LDA run on BaMoF6 in R-3, rhombohedral (remark: doubtful: the average over energy may be far from the value at the Fermi level itself, and can even change the other way) finished: density of states within about 0.2 eV of the Fermi level = 0.974 states/eV per atom
GGA-PBEsol run on Eu2YAl6Ge6 in P-31m, trigonal finished: formation energy = -0.47 eV/atom
PET-MAD-S 1.6 (machine-learned potential) run on MgCu3 in Pmmn, orthorhombic finished: shear modulus (Hill average) = 34.00 GPa, Young's modulus (Hill average) = 90.95 GPa, Poisson's ratio (Hill average) = 0.338, longitudinal speed of sound in a polycrystal = 4.499 km/s, transverse speed of sound in a polycrystal = 2.228 km/s, elastic Debye temperature = 316.4 K
GGA-PBEsol run on UAgSn in P63/mmc (remark: without LO-TO splitting) finished: highest zone-center phonon frequency = 156 cm-1
HSE run on GeSi5 in P2/c, monoclinic, +1% biaxial strain parallel to (001) finished: calculated band gap = 0.92 eV
sX-LDA run on K4Na2SbBi in P-6m2, hexagonal finished: calculated band gap = 0.34 eV
r²SCAN run on Au3Cu7 in C2/m, monoclinic finished: density of states within about 0.2 eV of the Fermi level = 0.271 states/eV per atom
GGA-PBEsol run on Cs2Ca2H2Cl3F in Cmme, orthorhombic finished: mean electronic relative permittivity = 2.968, long-wavelength refractive index (mean over directions) = 1.723